DFT results

Task: estimate the DFT (PBEsol) result for HfNi6Sb [P4/mmm, #123].
Answer: C33 279.9 GPa, C44 109.0 GPa, Hill-averaged Poisson ratio 0.301, speed of sound (longitudinal, polycrystalline) 5.403 km s⁻¹, transverse wave speed cT in a polycrystalline solid 2.880 km s⁻¹ and elastic Debye temperature θD 413.4 K

Task: estimate the PBEsol+DMFT result for Mg2NiO3 [P-3m1, #164].
Answer: largest screened d-shell local moment in the paramagnetic phase 1.887 μB and maximum instantaneous local moment of a d shell 1.915 μB